First-principles data

[ωB97M-V//ωB97X-D3(BJ)] reaction XeF4⁺(g) → XeF3⁺(g) + F(g) (remark: not checked against measurements): reaction energy for dissociation at 0 K = 0.48 eV